Compound, Space group, Method, Result
orthorhombic K₂VSbSe₂S₃, Ama2, r2SCAN+rVV10, D_calc 3.22 g/cm³; energy relative to competing phases 45 meV per atom; E_coh 3.66 eV/atom
rhombohedral B₆PoO₁₂, R3̄, r2SCAN+rVV10, D_calc 3.35 g/cm³; energy relative to competing phases 163 meV per atom; E_coh 6.01 eV/atom
cubic Mn₂HfO₇, Pa3̄, DFT-r2SCAN, D_calc 3.93 g/cm³; energy relative to competing phases 264 meV per atom; E_coh 5.36 eV/atom
orthorhombic LuAsO₃, Pnma, DFT-r2SCAN, D_calc 7.46 g/cm³; energy relative to competing phases 69 meV per atom; E_coh 5.66 eV/atom
Ni5Al2O8, Immm, r2SCAN+U, D_calc 5.66 g/cm³; energy relative to competing phases 70 meV per atom
Ca3Pb4S7, C2/m, r2SCAN+rVV10, D_calc 5.59 g/cm³; energy relative to competing phases 20 meV per atom; E_coh 4.32 eV/atom
orthorhombic Sc₂WO₆, P2₁2₁2₁, DFT-r2SCAN, D_calc 5.81 g/cm³; energy relative to competing phases 6 meV per atom; E_coh 6.88 eV/atom
Hg₂Ta₂O₇ pyrochlore, -, DFT-r2SCAN, D_calc 10.09 g/cm³; energy relative to competing phases -23 meV per atom; E_coh 5.49 eV/atom